Computed values

Crystal & Case & Theory & Remark & Result \\
\hline
am-SiO₂ with a surface OH concentration of 4.1 per nm² & N atom (in a molecule with no bond to the surface; bonded to 2 C and Ta; one of 4 alike) of intact adsorbed Ta(NMe2)5, adsorption density 0.69 nm⁻² & PBEsol ΔSCF on r2SCAN+rVV10 geometries & its lab check passed, but had no case like this; one small patch, and a learned potential made the glass; the surface is metastable, as it has a lower form; at best metastable, as a reacted form is lower & N 1s binding energy (referenced to the vacuum level of the adsorbate-free surface, calibrated to one measured line) 402.89 eV \\
AlN(101̄0) with 1 ML of NH₂ on Al and 1 ML of H on N (1 ML = one per top-layer atom of that element) & surface N atom (bonded to H and Al, and to Si of the adsorbate; accepting an H bond from N, donating an H bond to N; 0.1 Å above the adsorbate-free surface's top heavy atom) beside the adsorbed product of the step N-H* + SiMe3(NMe2) → N-SiMe3* + HNMe2, adsorption density 1.08 nm⁻² & r2SCAN ΔSCF on r2SCAN+rVV10 geometries & its lab check passed, but had no case like this; the product may have lower forms & N 1s binding energy (referenced to the vacuum level of the adsorbate-free surface, calibrated to one measured line) 401.24 eV; nitrogen 1s core-electron binding energy shift (ΔCEBE) from the same level in the substrate 0.37 eV; N 1s core-level shift excluding final-state screening, relative to the same line of the substrate -0.18 eV; ΔBE_final(N 1s) vs. substrate peak 0.55 eV \\
bare RuAl(110) & N atom (bonded to 3 C and Al) of intact adsorbed AlH3(NMe3), coverage 1.00 per nm² & RPBE ΔSCF on r2SCAN+rVV10 geometries & its lab check passed, but had no case like this; partly dissociated, with a bond stretched by over 18%; the hole is probably overscreened in this small cell & N 1s core-electron binding energy (CEBE) from E_F on a scale anchored to one measured line 401.08 eV \\
β-Si₃N₄(0001) slab terminated by 6.0 NH₂ and 6.0 NH per square nanometer of surface & surface N atom (bonded to 2 H and Si, and to Hf of the adsorbate; donating an H bond to N; 0.1 Å below the adsorbate-free surface's top heavy atom; one of 3 alike) beside the adsorbed product of the step Hf-N-H* + TaCl5 → Hf-N-TaCl4* + HCl (earlier: HfCl4 binds at N-H and loses Cl as HCl, then NH3 replaces the grafted group's Cl with NH2, releasing HCl (three times)), adsorption density 0.67 nm⁻² & HSE06 ΔSCF on r2SCAN+rVV10 geometries & its lab check passed, but had no case like this; the product may have lower forms & N 1s binding energy (referenced to the vacuum level of the adsorbate-free surface, calibrated to one measured line) 402.21 eV; nitrogen 1s core-electron binding energy shift (ΔCEBE) from the same level in the substrate 1.78 eV \\